When a neutral Te vacancy in Zr7Te [Fm-3m] (32-atom cell) is calculated with r2SCAN meta-GGA, the density of states within about 0.4 eV of the Fermi level is 1.229 states/eV per atom. We ran r2SCAN+rVV10 on orthorhombic Al6Mn and found that its density of states within about 0.4 eV of the Fermi level is 0.313 states/eV per atom. We ran HSE06 hybrid DFT on a neutral vacant Pd site (Va_Pd) in Al5PdY [#123] (28-atom host supercell) and found that its density of states within about 0.4 eV of the Fermi level is 0.264 states/eV per atom. When YRhAu2 [P4/mmm] is calculated with r2SCAN+SOC, the density of states within about 0.4 eV of the Fermi level is 0.166 states/eV per atom. When a neutral vacant Co site (Va_Co) in NiCoY2O6 [#148] (40-atom host supercell) is calculated with DFT (PBEsol) (remark: doubtful: the moment doesn't fit the electron count, so bands are partly filled on this k-mesh), the density of states within about 0.4 eV of the Fermi level is 0.407 states/eV per atom, the spin polarisation near the Fermi level is -25.49 %, the net spin moment of the cell is 4.559 μB and the largest spin moment on one atom is 0.873 μB. We ran rVV10 on a Br dopant on a Te site (Br_Te) in ZrTe2 (zirconium(IV) telluride) [#12] (1 out of 24) and found that its density of states within about 0.4 eV of the Fermi level is 0.350 states/eV per atom. When AgTi4C3 [#194] is calculated with r2SCAN+SOC, the density of states within about 0.4 eV of the Fermi level is 0.431 states/eV per atom. We ran HSE06 hybrid DFT on AlCu9NiRu [#156] and found that its density of states within about 0.4 eV of the Fermi level is 0.358 states/eV per atom. We ran HSE06 hybrid DFT on the neutral In self-interstitial (In_i) in In2Co3O8 [#12] (26-atom host supercell) (remark: doubtful: a label or description may not fit the structure that was computed) and found that its density of states within about 0.4 eV of the Fermi level is 0.000 states/eV per atom, its net spin moment of the cell is 3 μB and its largest spin moment on one atom is 1.774 μB. We ran AM05 on a Li dopant on a Si site (Li_Si) in hexagonal tantalum disilicide (16.7% Li doping) and found that its density of states within about 0.4 eV of the Fermi level is 0.502 states/eV per atom. We ran DFT-LDA on SnPdPt6 [#123] and found that its density of states within about 0.4 eV of the Fermi level is 1.017 states/eV per atom. We ran GFN1-xTB (tight binding) on a Zr dopant on a Ti site (Zr_Ti) in Ti2O3 (dititanium trioxide) [#71] (7.14% Zr doping) and found that its density of states within about 0.4 eV of the Fermi level is 1.355 states/eV per atom.